At the harmonic transition-state theory on r2SCAN+rVV10//rev-vdW-DF2 level, surface decomposition of SiBrI3* to SiI3* + Br* on the Si termination of TaSi2(10-12) (remark: the same calculation in rev-vdW-DF2 missed its lab check on barriers; further bonds break past the saddle) shows a log10 of the rate constant of the forward reaction in s⁻¹ at 200 °C of 10.6, a log10 of the rate constant of the forward reaction in s⁻¹ at 300 °C of 11.0, a log10 of the rate constant of the forward reaction in s⁻¹ at 400 °C of 11.2, a log10 of the reverse rate constant in s⁻¹ at 300 °C, per site at unit coverages of -2.8 and a log10 of the reactive sticking coefficient at 300 °C of -0.7.

At the harmonic transition-state theory on r2SCAN+rVV10//rev-vdW-DF2 level, the reaction CoH(PF3)4* → CoH(PF3)3* + PF3* on Si-terminated CoSi2(111) (remark: the same calculation in rev-vdW-DF2 missed its lab check on barriers) shows a log10 of the rate constant of the forward reaction in s⁻¹ at 200 °C of -5.8, a log10 of the rate constant of the forward reaction in s⁻¹ at 300 °C of -2.3, a log10 of the rate constant of the forward reaction in s⁻¹ at 400 °C of 0.1, a log10 of the reverse rate constant in s⁻¹ at 300 °C, per site at unit coverages of -16.8 and a log10 of the reactive sticking coefficient at 300 °C of -15.0.

At the harmonic transition-state theory on RPBE//rev-vdW-DF2 level, the reaction Cu(hfac)2* → Cu(CF3C(O)CC(CF3)O)(hfac)* + H* on Al-terminated θ-CuAl2(001) precovered with 0.5 hfac per nm² (1.83 nm² cell, hfac: hexafluoroacetylacetonate) (remark: an adsorbed state may be short-lived; it may split as it lands; the surface itself rearranges; may be too fast, as any rise to the separated fragments isn't counted) shows a log10 of the rate constant of the forward reaction in s⁻¹ at 200 °C of -10.7, a log10 of the rate constant of the forward reaction in s⁻¹ at 300 °C of -6.5 and a log10 of the rate constant of the forward reaction in s⁻¹ at 400 °C of -3.5.

At the harmonic transition-state theory on rev-vdW-DF2 level, *CH3CH(CH2)CH2 → *CH3C(CH2)CH2 + *H on the Al/Ir-terminated IrAl(110) facet (remark: this method missed its lab check on barriers) shows a log10 of the rate constant of the forward reaction in s⁻¹ at 200 °C of 5.1, a log10 of the rate constant of the forward reaction in s⁻¹ at 300 °C of 6.3, a log10 of the rate constant of the forward reaction in s⁻¹ at 400 °C of 7.2 and a log10 of the reverse rate constant in s⁻¹ at 300 °C, per site at unit coverages of -0.2.

At the harmonic transition-state theory on r2SCAN+rVV10//rev-vdW-DF2 level, bromine transfer from adsorbed CH3Br to the Si-terminated TiSi(210) surface (b < c < a setting) to form adsorbed CH3 (remark: the same calculation in rev-vdW-DF2 missed its lab check on barriers) shows a log10 of the rate constant of the forward reaction in s⁻¹ at 200 °C of 3.7, a log10 of the rate constant of the forward reaction in s⁻¹ at 300 °C of 5.2, a log10 of the rate constant of the forward reaction in s⁻¹ at 400 °C of 6.3, a log10 of the reverse rate constant in s⁻¹ at 300 °C, per site at unit coverages of -4.4 and a log10 of the reactive sticking coefficient at 300 °C of -3.0.

At the harmonic transition-state theory on rev-vdW-DF2 level, the reaction Ti(N(CH3)2)* → Ti* + N(CH3)2* on Si/Ti-terminated C54-TiSi2(131) (axes a < b < c) (remark: this method missed its lab check on barriers) shows a log10 of the rate constant of the forward reaction in s⁻¹ at 200 °C of 0.5, a log10 of the rate constant of the forward reaction in s⁻¹ at 300 °C of 2.7, a log10 of the rate constant of the forward reaction in s⁻¹ at 400 °C of 4.2 and a log10 of the reverse rate constant in s⁻¹ at 300 °C, per site at unit coverages of 7.5.

At the harmonic transition-state theory on r2SCAN+rVV10//rev-vdW-DF2 level, the dissociation of adsorbed SiH2OCH3 into adsorbed CH3O and SiH2 on the Si-terminated NbSi2(10-12) surface (remark: the same calculation in rev-vdW-DF2 missed its lab check on barriers; the surface itself rearranges) shows a log10 of the rate constant of the forward reaction in s⁻¹ at 200 °C of 11.6, a log10 of the rate constant of the forward reaction in s⁻¹ at 300 °C of 11.9 and a log10 of the rate constant of the forward reaction in s⁻¹ at 400 °C of 12.1.

At the harmonic transition-state theory on rev-vdW-DF2 level, N(CH3)3 transfer from adsorbed AlH3(N(CH3)3) to the W(110) surface (leaving adsorbed AlH3) (remark: this method missed its lab check on barriers; the barrier may be too low, as DFT didn't follow the whole path; it probably has a faster way to split) shows a log10 of the rate constant of the forward reaction in s⁻¹ at 200 °C of -1.2, a log10 of the rate constant of the forward reaction in s⁻¹ at 300 °C of 1.3, a log10 of the rate constant of the forward reaction in s⁻¹ at 400 °C of 3.1, a log10 of the reverse rate constant in s⁻¹ at 300 °C, per site at unit coverages of 4.8 and a log10 of the reactive sticking coefficient at 300 °C of 0.0.

At the harmonic transition-state theory on RPBE//rev-vdW-DF2 level, the dissociation of adsorbed Al(CH3)2F into adsorbed Al(CH3)F and CH3 on the Al-terminated RuAl(100) surface (remark: the saddle has no imaginary mode on a rigid slab) shows a log10 of the rate constant of the forward reaction in s⁻¹ at 200 °C of 5.4, a log10 of the rate constant of the forward reaction in s⁻¹ at 300 °C of 6.6, a log10 of the rate constant of the forward reaction in s⁻¹ at 400 °C of 7.5, a log10 of the reverse rate constant in s⁻¹ at 300 °C, per site at unit coverages of 7.9 and a log10 of the reactive sticking coefficient at 300 °C of -2.9.

At the harmonic transition-state theory on RPBE//rev-vdW-DF2 level, the reaction Ti(NH)Cl3* → TiNCl3* + H* on N/Ti-terminated TiN(100) shows a log10 of the rate constant of the forward reaction in s⁻¹ at 200 °C of -3.7, a log10 of the rate constant of the forward reaction in s⁻¹ at 300 °C of -0.9, a log10 of the rate constant of the forward reaction in s⁻¹ at 400 °C of 1.1 and a log10 of the reverse rate constant in s⁻¹ at 300 °C, per site at unit coverages of 6.8.

At the harmonic transition-state theory on rev-vdW-DF2 level, the reaction CH2C(C)NC* → CH2CC* + CN* on Co/Si-terminated CoSi(100) (remark: this method missed its lab check on barriers) shows a log10 of the rate constant of the forward reaction in s⁻¹ at 200 °C of 3.8, a log10 of the rate constant of the forward reaction in s⁻¹ at 300 °C of 5.7, a log10 of the rate constant of the forward reaction in s⁻¹ at 400 °C of 6.9 and a log10 of the reverse rate constant in s⁻¹ at 300 °C, per site at unit coverages of 8.6.

At the harmonic transition-state theory on r2SCAN+rVV10//rev-vdW-DF2 level, surface decomposition of CH3C(CH2)N* to CH2C(CH2)N* + H* on the Si termination of NiSi2(111) (remark: the same calculation in rev-vdW-DF2 missed its lab check on barriers) shows a log10 of the rate constant of the forward reaction in s⁻¹ at 200 °C of 2.8, a log10 of the rate constant of the forward reaction in s⁻¹ at 300 °C of 4.5, a log10 of the rate constant of the forward reaction in s⁻¹ at 400 °C of 5.7 and a log10 of the reverse rate constant in s⁻¹ at 300 °C, per site at unit coverages of 3.4.

According to harmonic transition-state theory on RPBE//rev-vdW-DF2, the reaction Ru(tmm)(CO)3* → Ru(CH2C(CH)CH2)(CO)3* + H* on Ru(0001) precovered with 10.1 H per nm² (1.59 nm² cell, tmm: trimethylenemethane) (remark: an adsorbed state may be short-lived; the search may have missed a lower arrangement of the layer; may be too fast, as any rise to the separated fragments isn't counted) has a log10 of the rate constant of the forward reaction in s⁻¹ at 200 °C of 12.0, a log10 of the rate constant of the forward reaction in s⁻¹ at 300 °C of 12.3 and a log10 of the rate constant of the forward reaction in s⁻¹ at 400 °C of 12.4.

According to harmonic transition-state theory on RPBE//rev-vdW-DF2, MoOBr2(ads) → MoBr2(ads) + O(ads) on Si-terminated tetragonal MoSi2(112) has a log10 of the rate constant of the forward reaction in s⁻¹ at 200 °C of 10.0, a log10 of the rate constant of the forward reaction in s⁻¹ at 300 °C of 10.5, a log10 of the rate constant of the forward reaction in s⁻¹ at 400 °C of 10.8 and a log10 of the reverse rate constant in s⁻¹ at 300 °C, per site at unit coverages of 4.1.

According to harmonic transition-state theory on r2SCAN+rVV10//rev-vdW-DF2, the reaction N2H4* + Cl* → NH2NH* + HCl* on Rh(111) precovered with 6.0 Cl per nm² (1.01 nm² cell) (remark: the same calculation in rev-vdW-DF2 missed its lab check on clean surfaces' barriers; the slab's lower magnetic state isn't used) has a log10 k_fwd (s⁻¹ per site, unit coverages) at 200 °C of -2.6, a log10 k_fwd (s⁻¹ per site, unit coverages) at 300 °C of 0.2, a log10 k_fwd (s⁻¹ per site, unit coverages) at 400 °C of 2.2 and a log10 of the reverse rate constant in s⁻¹ at 300 °C, per site at unit coverages of 7.2.

At the harmonic transition-state theory on rev-vdW-DF2 level, Ta(NH3)I* dissociation to Ta(NH3)* + I* over ε-TaN(10-11) with N termination (remark: this method missed its lab check on barriers) shows a log10 of the rate constant of the forward reaction in s⁻¹ at 200 °C of 9.9, a log10 of the rate constant of the forward reaction in s⁻¹ at 300 °C of 10.3, a log10 of the rate constant of the forward reaction in s⁻¹ at 400 °C of 10.6 and a log10 of the reverse rate constant in s⁻¹ at 300 °C, per site at unit coverages of 10.1.

According to harmonic transition-state theory on optB88-vdW//rev-vdW-DF2, the reaction WOCl4* + H* → WOCl3* + HCl* on Si-terminated tetragonal WSi2(112) (remark: the same calculation in rev-vdW-DF2 missed its lab check on barriers; the saddle is only one stage's, and another may be higher; a lower path, on which other bonds change too, may exist; the barrier may be far too high, as the path may not begin at the reactant's lowest pose; DFT didn't follow the whole path) has a log10 k_fwd (s⁻¹ per site, unit coverages) at 200 °C of -8.1, a log10 k_fwd (s⁻¹ per site, unit coverages) at 300 °C of -4.4 and a log10 k_fwd (s⁻¹ per site, unit coverages) at 400 °C of -1.8.

According to harmonic transition-state theory on rev-vdW-DF2, *SiHI2 → *SiHI + *I on the Ni/Si-terminated NiSi(111) facet (remark: this method missed its lab check on barriers) has a log10 of the rate constant of the forward reaction in s⁻¹ at 200 °C of 11.8, a log10 of the rate constant of the forward reaction in s⁻¹ at 300 °C of 12.0, a log10 of the rate constant of the forward reaction in s⁻¹ at 400 °C of 12.1 and a log10 of the reverse rate constant in s⁻¹ at 300 °C, per site at unit coverages of 6.3.

At the harmonic transition-state theory on optB88-vdW//rev-vdW-DF2 level, the reaction CHCC* → CH* + C2* on Al-terminated Al3Ti(110) (remark: the same calculation in rev-vdW-DF2 missed its lab check on barriers) shows a log10 of the rate constant of the forward reaction in s⁻¹ at 200 °C of -3.9, a log10 of the rate constant of the forward reaction in s⁻¹ at 300 °C of -0.9, a log10 of the rate constant of the forward reaction in s⁻¹ at 400 °C of 1.2 and a log10 of the reverse rate constant in s⁻¹ at 300 °C, per site at unit coverages of 4.2.

According to harmonic transition-state theory on RPBE//rev-vdW-DF2, the reaction CH2C(C)CH2* → CH2CC* + CH2* on Mo/N-terminated β-Mo2N(001) (remark: the program warned about an electronic state) has a log10 of the rate constant of the forward reaction in s⁻¹ at 200 °C of -3.8, a log10 of the rate constant of the forward reaction in s⁻¹ at 300 °C of -0.7, a log10 of the rate constant of the forward reaction in s⁻¹ at 400 °C of 1.4 and a log10 of the reverse rate constant in s⁻¹ at 300 °C, per site at unit coverages of 1.6.

At the harmonic transition-state theory on RPBE//rev-vdW-DF2 level, the elementary step CH3NH* + * → CH3* + NH* on Ir(111) shows a log10 of the rate constant of the forward reaction in s⁻¹ at 200 °C of -5.0, a log10 of the rate constant of the forward reaction in s⁻¹ at 300 °C of -1.8, a log10 of the rate constant of the forward reaction in s⁻¹ at 400 °C of 0.5 and a log10 of the reverse rate constant in s⁻¹ at 300 °C, per site at unit coverages of -5.5.

At the harmonic transition-state theory on rev-vdW-DF2 level, the reaction chd* → cyclo[CH2CHCHCHCHCH]* + H* on Mo(110) precovered with 10.7 H per nm² (1.12 nm² cell, chd: 1,3-cyclohexadiene) (remark: this method missed its lab check on clean surfaces' barriers; may be too fast, as any rise to the separated fragments isn't counted) shows a log10 of the rate constant of the forward reaction in s⁻¹ at 200 °C of 11.9, a log10 of the rate constant of the forward reaction in s⁻¹ at 300 °C of 12.1 and a log10 of the rate constant of the forward reaction in s⁻¹ at 400 °C of 12.2.

At the harmonic transition-state theory on rev-vdW-DF2 level, the reaction Co(tmeda)* → Co* + tmeda* on Co(0001) (tmeda: tetramethylethylenediamine) (remark: this method missed its lab check on barriers) shows a log10 of the rate constant of the forward reaction in s⁻¹ at 200 °C of -2.1, a log10 of the rate constant of the forward reaction in s⁻¹ at 300 °C of 0.5, a log10 of the rate constant of the forward reaction in s⁻¹ at 400 °C of 2.4 and a log10 of the reverse rate constant in s⁻¹ at 300 °C, per site at unit coverages of 8.1.

According to harmonic transition-state theory on RPBE//rev-vdW-DF2, *Hf(NH)Cl → *HfNCl + *H on the Hf/N-terminated HfN(100) facet (remark: the program warned about an electronic state; the barrier may be too low, as DFT didn't follow the whole path) has a log10 of the rate constant of the forward reaction in s⁻¹ at 200 °C of 1.6, a log10 of the rate constant of the forward reaction in s⁻¹ at 300 °C of 3.5, a log10 of the rate constant of the forward reaction in s⁻¹ at 400 °C of 4.9 and a log10 of the reverse rate constant in s⁻¹ at 300 °C, per site at unit coverages of 5.8.